Computed values

[PBEsol] LaFeGa5 (space group P4/mmm), on the lattice of ScFeGa5: electronic density of states near the Fermi level (within about 0.2 eV) = 0.439 states/eV per atom
[r2SCAN] RhRu7 (space group Fmm2): electron-phonon mass enhancement parameter λ = 0.469, electron mean free path (EMFP) at 300 K = 7.353 nm
[HSE06] CN3VW3 (space group P3m1): E_form = -0.3 eV/atom
[PET-OMat-S (machine-learned potential)] Li4N2Zn (space group R-3m): average volume per atom = 10 A^3/atom
[PET-MAD-S 1.6 (machine-learned potential)] AsK2Li4Sb (space group Pmm2) (remark: without LO-TO splitting): ω_max(Γ) = 430 cm-1
[LDA] BeHgTe4Zn2 (space group P-42m): E_form = -0.3 eV/atom
[PBEsol] Ir2MgMo (space group P4/mmm) (remark: doubtful): phonon-limited basal-plane resistivity at 300 K = 12.99 μΩ-cm, e-ph resistivity at 300 K (I ∥ c) = 9.743 μΩ-cm, electron-phonon mass enhancement parameter λ = 0.597, electron mean free path (EMFP) at 300 K = 9.136 nm
[HSE03] As3B4N (space group Pmm2): average volume per atom = 11 A^3/atom
[PBEsol] AuCaNi (space group Imma): min. optical phonon freq. at Γ (imag. as negative) = 66.85 cm-1, electron-phonon mass enhancement parameter λ = 0.128, electron mean free path (EMFP) at 300 K = 15.09 nm
[r2SCAN] AgO2 (space group Immm), constrained to the LiO2 lattice: electronic density of states near the Fermi level (within about 0.2 eV) = 0.685 states/eV per atom, orientationally averaged unscreened plasma frequency = 4.486 eV, ρ0λ averaged over transport directions = 8.078 10⁻¹⁶ Ω m²
[HSE06] Fr6Te2SeS (space group P3): calculated direct band gap = 2.387 eV
[HSE12] VFeF6 (space group R-3): C44 = 49.68 GPa, maximum site-projected spin moment = 4.324 μ_B, VRH Poisson's ratio = -0.010, longitudinal wave speed cL in a polycrystal = 4.636 km s⁻¹, vt (polycrystal) = 3.295 km s⁻¹, Debye temperature from elastic wave velocities = 447.0 K
[r2SCAN] AuCsMgSe2 (space group Cmme): static dielectric constant ε0 = 9
[HSE06+BSE] CMgN2 (space group R-3m), (0001)-plane biaxial strain: +2.25%, cell clamped out of plane: binding energy E_bind of the lowest momentum-direct exciton = 1.252 eV, refractive index at λ = 589 nm from the Bethe–Salpeter equation = 1.922
[r2SCAN+SOC] MgSn (space group Pm-3m): average volume per atom = 24 A^3/atom
[r2SCAN] Be8Se7O (space group P3m1): crystallographic density Dx = 4.235 g/cm3, mean nearest-neighbour (NN) spacing = 2.052 Å, lattice constant a = 7.082 Å, c-axis lattice parameter = 5.786 Å, average distance from O to its 4 nearest neighbors = 1.780 Å, average distance from Se to its 4 nearest neighbors = 2.237 Å